Computed values

r2SCAN run on GaN, interstitial Be atom complexed with As replacing N, charge state +2, Cs symmetry finished: ⟨d(Be–N)⟩ over 3 N neighbors of the defect Be = 1.707 Å, total magnetic moment (spin contribution) = 0 μ_B